Sr2WMoO8 (I-4) by vdW-DF-cx+U (remark: doubtful) => average electron effective mass 3.03 m_e
cesium aluminum chloride Cs2AlCl5 (I4mm) by HSE06 hybrid DFT => average electron effective mass 0.56 m_e
cubic MgScIrSn (F-43m, cubic) by DFT-LDA => average electron effective mass 0.30 m_e
monoclinic Li<sub>2</sub>In<sub>2</sub>S<sub>3</sub>Se (C2, monoclinic) by r2SCAN meta-GGA => average electron effective mass 0.30 m_e
rhombohedral potassium metaphosphate (KPO<sub>3</sub>) (R3m, rhombohedral) by r2SCAN meta-GGA => average electron effective mass 0.64 m_e
HgZn2S3 (R3m) by r2SCAN meta-GGA => average electron effective mass 0.14 m_e
orthorhombic Sr<sub>2</sub>Cu<sub>3</sub>AgTe<sub>4</sub> (C222, orthorhombic) by WC => average electron effective mass 0.23 m_e
Sc4MoWN8 (F222) by optB88-vdW => average electron effective mass 0.39 m_e
CdVO3 (Cmcm) by r2SCAN meta-GGA => average electron effective mass 0.88 m_e
monoclinic Mg<sub>3</sub>Nb<sub>2</sub>O<sub>8</sub> (C2/m, monoclinic) by HISS => average electron effective mass 2.04 m_e
orthorhombic LiInSSe (I2<sub>1</sub>2<sub>1</sub>2<sub>1</sub>, orthorhombic) by HSE06 hybrid DFT => average electron effective mass 0.27 m_e
rhombohedral BiInSb<sub>2</sub>Se<sub>6</sub> (R3m, rhombohedral) by OFR2 => average electron effective mass 0.16 m_e
Li2Ba2PAs (P-6m2) by r2SCAN meta-GGA (remark: doubtful) => average electron effective mass 0.30 m_e
monoclinic CdPb<sub>2</sub>I<sub>6</sub> (C2/m, monoclinic) by mBJ => average electron effective mass 0.57 m_e
rhombohedral Mg<sub>2</sub>SeTe (R-3m, rhombohedral) by DFT (PBEsol) => average electron effective mass 0.24 m_e
orthorhombic In<sub>2</sub>Ga<sub>2</sub>AlAs<sub>5</sub> (Imm2, orthorhombic) by r2SCAN meta-GGA => average electron effective mass 0.05 m_e
tetragonal K<sub>2</sub>HfCl<sub>4</sub>Br<sub>2</sub> (I4/m, tetragonal) by DFT (PBEsol) (remark: doubtful) => average electron effective mass 1.86 m_e
rhombohedral Sc<sub>2</sub>In<sub>2</sub>AlN<sub>5</sub> (R3m, rhombohedral) by mTASK => average electron effective mass 0.63 m_e
orthorhombic Ga<sub>2</sub>Al<sub>2</sub>N<sub>3</sub>P (Cmm2, orthorhombic) by r2SCAN meta-GGA => average electron effective mass 0.25 m_e
orthorhombic Rb<sub>2</sub>PdF<sub>3</sub>Cl (Amm2, orthorhombic) by r2SCAN meta-GGA (remark: doubtful) => average electron effective mass 2.11 m_e
trigonal CsCdTlCl<sub>6</sub> (P312, trigonal) by DFT (PBEsol) => average electron effective mass 1.00 m_e
tetragonal MgAl<sub>2</sub>Se<sub>4</sub> (I422, tetragonal) by r2SCAN meta-GGA => average electron effective mass 0.18 m_e
LaPtBiO6 (P312) by OFR2 => average electron effective mass 0.91 m_e
SrPbF4 (R-3m) by DFT (PBEsol) => average electron effective mass 0.59 m_e
tetragonal Zn<sub>5</sub>In<sub>2</sub>S<sub>8</sub> (I-4m2, tetragonal) by r2SCAN+D3(BJ)-ATM => average electron effective mass 0.20 m_e
triclinic PtSe<sub>2</sub>Br<sub>6</sub> (P-1, triclinic) by rVV10 (remark: doubtful) => average electron effective mass 0.44 m_e
tetragonal LiBaScSb<sub>2</sub> (I-4m2, tetragonal) by TASK => average electron effective mass 0.48 m_e
monoclinic K<sub>4</sub>CaSnSe<sub>2</sub>Te<sub>2</sub> (Pm, monoclinic) by DFT (PBEsol) => average electron effective mass 0.75 m_e
monoclinic Ga<sub>2</sub>SeTe<sub>2</sub> (Cc, monoclinic) by DFT (PBEsol) => average electron effective mass 0.23 m_e
rhombohedral RbCa<sub>2</sub>O<sub>6</sub>At (R-3, rhombohedral) by r2SCAN meta-GGA => average electron effective mass 0.76 m_e
orthorhombic Rb<sub>2</sub>KNaAu<sub>4</sub>Se<sub>2</sub>S<sub>2</sub> (Imm2, orthorhombic) by DFT (PBEsol) => average electron effective mass 0.37 m_e
trigonal Sr<sub>2</sub>ZnAs<sub>2</sub> (P3m1, trigonal) by TASK (remark: doubtful: the gap is so narrow that the bands may be inverted) => average electron effective mass 0.08 m_e